1. gaseous Co(allyl)⁻, quartet, anion of: (allyl)cobalt: ωB97M-V//ωB97X-D3(BJ) (remark: the doublet is spin-contaminated, so the true gap may differ much; a ground state's spin is unsure) electronic energy of the doublet relative to the quartet 0.12 eV
2. 1,3-diisopropyltriazene adsorbed on bare Cu(111), 0.67 intact molecules per nm²: rev-vdW-DF2 (remark: the same calculation in r2SCAN+rVV10 missed its lab check) adsorption energy (negative if bound) -1.27 eV
3. an isolated pair of neutral Na and Zr atoms, lowest electronic state found, the interaction energy over the bare nuclei's repulsion: scalar-relativistic r2SCAN (remark: not checked against measurements) screening function (0.2 Å apart) 0.264, screening function (0.25 Å apart) 0.205, screening function (0.3 Å apart) 0.161, screening function (0.35 Å apart) 0.128, screening function (0.4 Å apart) 0.104, screening function (0.45 Å apart) 0.0863
4. the aqueous reaction HF + H4O7Si4 (SMILES O[Si]12O[SiH]3O[SiH](O[SiH](O3)O1)O2) → H3FO6Si4 (SMILES F[Si]12O[SiH]3O[SiH](O[SiH](O3)O1)O2) + H2O, undissociated molecules at 1 mol/L in pure water, no explicit solvent: PBE0-D3(BJ)/SMD//B3LYP-D4 (remark: checked against only a few measurements; the continuum hydrates HF too weakly) Gibbs energy of reaction at 25 °C -16.5 kJ/mol
5. reaction Al(N(CH3)2)(hfac)* → Al(hfac)* + N(CH3)2* on Al-terminated θ-CuAl2(001), hfac: hexafluoroacetylacetonate: harmonic transition-state theory on RPBE//rev-vdW-DF2 (remark: the barrier may be far too high, as the path may not begin at the reactant's lowest pose) log10 of the forward rate constant in s⁻¹ (200 °C) -1.7, log10 of the forward rate constant in s⁻¹ (300 °C) 0.9, log10 of the forward rate constant in s⁻¹ (400 °C) 2.8, log10 of the backward rate constant in s⁻¹ (300 °C, per site at unit coverages) 10.2
6. a-In–Ga–Zn–O with cation ratio In:Ga:Zn = 2:1:3, Zn atom (neighbours O at 1.95, 1.98, 2.01 and 2.06 Å; H at 1.88 Å; nearest metal Zn at 2.87 Å; 1.88 Å from the defect) at interstitial H (charge 0; as H on metal; nearest metals Zn at 1.8 Å, Zn at 1.9 Å, Zn at 2.6 Å, Ga at 2.6 Å and Zn at 3.0 Å): r²SCAN (remark: a learned potential made the glass; the structure isn't a minimum in HSE06; the isotropic part lacks core polarization; this form is never the stable one in HSE06) isotropic ⁶⁷Zn hyperfine coupling -35.0 MHz, principal ⁶⁷Zn hyperfine value (smallest in size) -23.2 MHz, principal ⁶⁷Zn hyperfine value (middle in size) -37.5 MHz, principal ⁶⁷Zn hyperfine value (largest in size) -44.4 MHz
7. IGZO (P2/m, #10), lithium incorporated on the zinc sublattice complexed with tin incorporated on the gallium sublattice, cations ordered, energetically most favourable configuration at each charge: DD-r2SCAN (remark: not checked against measurements) relaxation volume (charge 0) 5.1 Å³, slope of the formation energy with tensile biaxial strain in the (001) plane (charge 0) -52 meV/%, slope of the formation energy with tensile strain under uniaxial stress along [100] (charge 0) -17 meV/%
8. uncovered (0001) face of cobalt, surface Co atom (bonded to 9 Co, and to S of the adsorbate; 0.1 Å above the adsorbate-free surface's top heavy atom; one of 2 alike) beside intact adsorbed MeSH, surface coverage 1.19 nm⁻²: RPBE ΔSCF on r2SCAN+rVV10 geometries (remark: its lab check passed, but had no case like this; its calibration, in a metal, may not carry over; at best metastable, as a reacted form is lower; about the mean of a spin-split line) core-level Co 2p3/2 binding energy (from the Fermi level, calibrated to one measured line) 778.19 eV
9. amorphous In-Zn oxide (In:Zn = 1:3), Zn atom (bonded to 4 O; 3.19 Å from the defect) at an O vacancy holding one H (charge +1; as H on metal; the missing O was bonded to 1 In and 3 Zn; nearest metals Zn at 2.0 Å, Zn at 2.0 Å, In at 2.4 Å, Zn at 2.4 Å and Zn at 3.2 Å): r²SCAN (remark: not checked against measurements; a learned potential made the glass; without the cell's charged background, about 0.2 eV higher per unit of positive charge; with the core hole its sign may differ) initial-state Zn 1s binding-energy shift (relative to its element's mean in the defect-free film) 0.46 eV, initial-state Zn 1s binding-energy shift (relative to the same atom without the defect) 0.05 eV
10. O-covered Mo(110) (0.50 ML, threefold sites, 2×1), C atom (bonded to O and Co, and to 3 Mo of the surface; one of 2 alike) of intact adsorbed CoCp(CO)2, surface coverage 0.89 nm⁻²: PBEsol ΔSCF on r2SCAN+rVV10 geometries (remark: not checked against measurements) core-level C 1s binding-energy shift (relative to C bonded to O and Co in gaseous CoCp(CO)2, after adding the adsorbate-free surface's work function) -2.64 eV
11. [Sc(HO2)(H2O)5]²⁺(aq) ⇌ [Sc(HO2)(OH)(H2O)4]⁺(aq) + H⁺(aq), ligand, in any protonation state: peroxide: ωB97M-V/SMD//B3LYP-D4 with 12 explicit outer waters (remark: this method missed its lab check; the method's mean absolute error on like measurements is 1.6 log units) pKa at 25 °C 2.2, standard Gibbs energy of reaction at 25 °C 12.3 kJ/mol
12. aqueous cleavage of the Si-N bond of Si(OH)3-NH2 (a cluster model of silicon nitride) by water (helped by NH4⁺), 1 M etchant, 3 more waters treated explicitly, associative channel: LC-ωPBE-D3(BJ)/SMD//B3LYP-D4 (remark: this method missed its lab check; ωB97M-V's Si-N barriers are far below those from measured etch rates) Gibbs energy barrier at 25 °C (largest rise from the reactants or any minimum reached first) 35.4 kJ/mol, log10 of the Eyring rate per bond in s⁻¹ (25 °C, 1 mol/L of etchant) 6.6
13. the reaction N2H4* + Cl* → NH2NH* + HCl* on Ru(0001) precovered with 6.9 Cl per nm², 1.02 nm² cell: harmonic transition-state theory on optB88-vdW//rev-vdW-DF2 (remark: the same calculation in rev-vdW-DF2 missed its lab check on clean surfaces' barriers; the barrier may be too high, as the path starts above the reactants' lowest state) log10 of the forward rate constant in s⁻¹ (200 °C, per site at unit coverages) 1.1, log10 of the forward rate constant in s⁻¹ (300 °C, per site at unit coverages) 3.6, log10 of the forward rate constant in s⁻¹ (400 °C, per site at unit coverages) 5.4
14. TiAl3 (I4/mmm), dissolved Hf, rich limits set by the pure elements or spontaneous vacancies, ignoring other compounds: r²SCAN (remark: this method missed its lab check; this route is in doubt) equilibrium activation energy of diffusion by Al vacancies, from its most stable site (Ti-rich) 3.13 eV, equilibrium activation energy of diffusion by Al vacancies, from its most stable site (Al-rich) 5.86 eV
15. P42/nmc-phase ZrO2 whose cation sites are 3.12% Mg and whose O sites are 1.56% vacant, the vacancies compensating the dopant, epitaxial constraint: polar phase (111), biaxial strain 0%, orientation of lowest energy for this phase, 1 SQS, Zr31MgO63: r2SCAN+rVV10 density 5.972 g/cm³, effective polar phonon frequency 212 cm-1
16. TiN(111) covered by 2/3 ML O + 1/3 ML OH, both on the N sites that continue the bulk lattice, C atom (in C6H18HfN3; bonded to 3 H and N; one of 6 alike) of the adsorbed product of the step O-H* + Hf(NMe2)4 → O-Hf(NMe2)3* + HNMe2, surface coverage 1.08 nm⁻²: RPBE ΔSCF on r2SCAN+rVV10 geometries (remark: not checked against measurements; an idealized termination; the product may have lower forms; the hole is probably overscreened in this small cell) core-level C 1s binding-energy shift (relative to C bonded to 3 H and N in gaseous Hf(NMe2)4, after adding the adsorbate-free surface's work function) -1.30 eV
17. clean surface of Al2O3 in the amorphous phase, Hf atom (bonded to 4 Cl, and to 2 O of the surface) of intact adsorbed HfCl4, surface coverage 0.90 nm⁻²: HSE06 ΔSCF on r2SCAN+rVV10 geometries (remark: its lab check passed, but had no case like this; one small patch, and a learned potential made the glass; its calibration, in a metal, may not carry over; at best metastable, as a reacted form is lower; less sure for a transition metal in a compound) core-level Hf 4f7/2 binding energy (from the vacuum level of the adsorbate-free surface, calibrated to one measured line) 23.27 eV
18. La-doped wurtzite Al0.67Sc0.33N with La on 16.7% of cation sites, σ = 0, Al24Sc16La8N48 SQS (one configuration), homogeneous P reversal, wurtzite → h-BN-like → inverted wurtzite: r²SCAN (remark: not checked against measurements) switching barrier 157.2 meV per formula unit, energy of the reversed state relative to the start, with the dopants left in place 2.7 meV per formula unit, spontaneous polarization (half the charge switched along c) 96.1 μC/cm²
19. F_O defect in a-Ga-Zn-O (Ga/Zn = 2/1), O site, d(O–Ga) = 1.85, 1.92 Å and d(O–Zn) = 2.20, 2.24 Å in the pristine structure: r²SCAN (remark: a learned potential made the glass; not checked against measurements; one site in one model; may include the glass's own relaxation; includes a lasting rearrangement of the glass) transition level below conduction band (+1/-1) -0.88 eV
20. pseudomorphic vanadium on a bare TaC (100) surface, 1 ML: r2SCAN+rVV10 work function 3.80 eV, shortest distance from the first layer to substrate C 2.00 Å, Bader charge per atom of the first layer 0.46 e, magnitude of the top layer's Hirshfeld spin moment per atom 2.75 μB, top layer's d-band centre relative to the Fermi level 1.01 eV
21. layered hexagonal (held flat) AlN with Zn on 8.33% of the cation sites and Si on 8.33% of the cation sites, clamped to the wurtzite phase's (0001) plane at 0% biaxial strain, one quasi-random Al40Zn4Si4N48 cell: r2SCAN+rVV10 effective coordination number of Al 3.5, mean bond length of Al 1.820 Å, effective coordination number of Zn 3.3, mean bond length of Zn 1.893 Å, effective coordination number of Si 3.4, mean bond length of Si 1.726 Å
22. α-quartz silicon dioxide, interstitial gold, charge 0, spin 1/2, about C1 symmetry, nucleus: O with 2 Si at 1.61 to 1.62 Å, 3.1 Å from the atom with the most spin: r2SCAN on HSE06 geometries (remark: this charge is never the stable one; in a test radical the isotropic part was over 25% off the all-electron value) isotropic ¹⁷O hyperfine coupling a -10.2 MHz, axial ¹⁷O hyperfine coupling b (A∥ = a + 2b) -2.09 MHz
23. Ti-doped tetragonal HfO2 (P42/nmc) with 6.25% of the cation sites substituted, epitaxial constraint: polar phase (001), biaxial strain -1%, orientation of lowest energy for this phase, 1 SQS, Hf30Ti2O64: LDA (remark: not checked against measurements; the tetragonal cell is distorted, and is tetragonal only on average) calculated band gap (counting any defect levels) 3.25 eV
24. CH3C(CH3)NH2* dissociation to CH3C(CH2)NH2* + H* at the (111) surface of rhodium: r2SCAN+rVV10//rev-vdW-DF2 (remark: the same calculation in rev-vdW-DF2 missed its lab check; the slab's lower magnetic state isn't used) activation barrier from the adsorbed reactant 0.56 eV